DFT results

Crystal, Symmetry, Functional, Result
C7H4BrNO3, P21/c, r2SCAN+rVV10, N 2p orbital occupancy per atom 1.8; N 2p-band center vs. VBM (occupied states) -7.73 eV; Br 4p orbital occupancy per atom 4.9; Br 4p-band center vs. VBM (occupied states) -1.97 eV
CaRu2Si2, "Fddd, #70", r²SCAN, Ru 4d orbital occupancy per atom 7.7; Ru 4d-band center vs. E_F (occupied states) -2.41 eV; Si 3p orbital occupancy per atom 2.8; Si 3p-band center vs. E_F (occupied states) -3.24 eV
La6BiSb2Se3, C2/m, r2SCAN+rVV10, La 5d orbital occupancy per atom 2.0; La 4f orbital occupancy per atom 0.2; La 4f-band center vs. E_F (occupied states) -2.05 eV; Bi 6s orbital occupancy per atom 1.5; Bi 6s-band center vs. E_F (occupied states) -10.80 eV; Bi 6p orbital occupancy per atom 3.6
MgMnB2O5, P-1, r2SCAN+U, Mn 3d orbital occupancy per atom 5.2; Mn 3d-band center vs. VBM (occupied states) -2.09 eV; B 2p orbital occupancy per atom 1.1; B 2p-band center vs. VBM (occupied states) -5.99 eV; O 2p orbital occupancy per atom 5.1; O 2p-band center vs. VBM (occupied states) -4.24 eV
Ti4CoSn, "P4/mcc, #124", r²SCAN, Sn 5p orbital occupancy per atom 3.2; Sn 5p-band center vs. E_F (occupied states) -3.34 eV
La2Rh2AsPO2, "P4mm, #99", r²SCAN, As 4s orbital occupancy per atom 1.6; As 4s-band center vs. E_F (occupied states) -12.16 eV; As 4p orbital occupancy per atom 3.5; As 4p-band center vs. E_F (occupied states) -4.23 eV; P 3p orbital occupancy per atom 3.5; P 3p-band center vs. E_F (occupied states) -4.62 eV
ZnGa3ON3, P1, r²SCAN, O 2p orbital occupancy per atom 5.0; O 2p-band center vs. E_F (occupied states) -5.86 eV; N 2p orbital occupancy per atom 4.4; N 2p-band center vs. E_F (occupied states) -4.08 eV
Ti2Pt2Ag, "P4/mbm, #127", r²SCAN, Ti 3d orbital occupancy per atom 2.9; Ti 3d-band center vs. E_F (occupied states) -2.35 eV; Pt 5d orbital occupancy per atom 8.9; Pt 5d-band center vs. E_F (occupied states) -4.28 eV; Ag 4d orbital occupancy per atom 9.8; Ag 4d-band center vs. E_F (occupied states) -4.75 eV
Ag2AuZnGa, "P21/m, #11", r²SCAN, Ag 4d orbital occupancy per atom 9.8; Ag 4d-band center vs. E_F (occupied states) -5.20 eV; Au 5d orbital occupancy per atom 9.7; Au 5d-band center vs. E_F (occupied states) -5.07 eV; Zn 3d orbital occupancy per atom 10; Zn 3d-band center vs. E_F (occupied states) -7.82 eV
YNpCl6, C2, r2SCAN+rVV10, Y 4d orbital occupancy per atom 1.6; Np 6d orbital occupancy per atom 1.6; Np 5f orbital occupancy per atom 4.2; Np 5f-band center vs. VBM (occupied states) -0.22 eV; Cl 3p orbital occupancy per atom 5.4; Cl 3p-band center vs. VBM (occupied states) -3.77 eV
MgMnPd2, "I4/mmm, #139", r²SCAN, Mn 3d orbital occupancy per atom 5.4; Mn 3d-band center vs. E_F (occupied states) -3.64 eV; Pd 4d orbital occupancy per atom 9.5; Pd 4d-band center vs. E_F (occupied states) -3.58 eV
K5H4Br, "R-3m, #166", r2SCAN+rVV10, K 3p orbital occupancy per atom 6.0; K 3p-band center vs. VBM (occupied states) -12.78 eV; H 1s orbital occupancy per atom 1.6; H 1s-band center vs. VBM (occupied states) -0.24 eV; Br 4p orbital occupancy per atom 5.8; Br 4p-band center vs. VBM (occupied states) -1.71 eV
PdAu7, Fm-3m, r²SCAN, Pd 4d orbital occupancy per atom 9.5; Pd 4d-band center vs. E_F (occupied states) -2.07 eV; Au 5d orbital occupancy per atom 9.8; Au 5d-band center vs. E_F (occupied states) -4.16 eV
Nb4VSi3, "I4/mcm, #140", r²SCAN, Nb 4d orbital occupancy per atom 4.4; Nb 4d-band center vs. E_F (occupied states) -2.49 eV; V 3d orbital occupancy per atom 3.9; V 3d-band center vs. E_F (occupied states) -1.77 eV; Si 3p orbital occupancy per atom 2.9; Si 3p-band center vs. E_F (occupied states) -3.67 eV
Ag5PuBr12, "C2/m, #12", r2SCAN+rVV10, Ag 4d orbital occupancy per atom 9.7; Ag 4d-band center vs. VBM (occupied states) -2.93 eV; Pu 6d orbital occupancy per atom 2.2; Pu 5f orbital occupancy per atom 5.0; Pu 5f-band center vs. VBM (occupied states) -1.64 eV; Br 4p orbital occupancy per atom 5.3
GaPu3S6, "Cmc21, #36", r²SCAN, S 3p orbital occupancy per atom 4.5; S 3p-band center vs. VBM (occupied states) -3.14 eV
YSe3, "C2, #5", r2SCAN+rVV10, Y 4d orbital occupancy per atom 1.8; Se 4p orbital occupancy per atom 4.4; Se 4p-band center vs. VBM (occupied states) -2.47 eV
TaMn3, "R-3m, #166", r²SCAN, Ta 5d orbital occupancy per atom 4.1; Ta 5d-band center vs. E_F (occupied states) -2.26 eV; Mn 3d orbital occupancy per atom 5.7; Mn 3d-band center vs. E_F (occupied states) -2.82 eV
Ca8P5, Amm2, r2SCAN+rVV10, P 3p orbital occupancy per atom 4.9; P 3p-band center vs. E_F (occupied states) -2.59 eV
Zr6MoIn5, "P2/m, #10", r²SCAN, Zr 4d orbital occupancy per atom 3.1; Zr 4d-band center vs. E_F (occupied states) -1.61 eV; Mo 4d orbital occupancy per atom 5.3; Mo 4d-band center vs. E_F (occupied states) -1.50 eV; In 5s orbital occupancy per atom 1.1; In 5s-band center vs. E_F (occupied states) -6.11 eV
Y12Ni6Bi, "Im-3, #204", r²SCAN, Bi 6p orbital occupancy per atom 3.9; Bi 6p-band center vs. E_F (occupied states) -2.99 eV
Mg7Au2Ga, P3m1, r²SCAN, Au 5d orbital occupancy per atom 9.8; Au 5d-band center vs. E_F (occupied states) -5.16 eV; Ga 4s orbital occupancy per atom 1.7; Ga 4s-band center vs. E_F (occupied states) -6.41 eV; Ga 4p orbital occupancy per atom 3.9; Ga 4p-band center vs. E_F (occupied states) -2.29 eV
CaYPd2Al4, Amm2, r²SCAN, Y 4d orbital occupancy per atom 2.1; Y 4d-band center vs. E_F (occupied states) -2.29 eV; Pd 4d orbital occupancy per atom 9.3; Pd 4d-band center vs. E_F (occupied states) -3.98 eV; Al 3p orbital occupancy per atom 2.3; Al 3p-band center vs. E_F (occupied states) -2.72 eV
ThCu2Sn2, "P4/nmm, #129", r²SCAN, Sn 5s orbital occupancy per atom 1.4; Sn 5s-band center vs. E_F (occupied states) -8.14 eV; Sn 5p orbital occupancy per atom 3.0; Sn 5p-band center vs. E_F (occupied states) -3.48 eV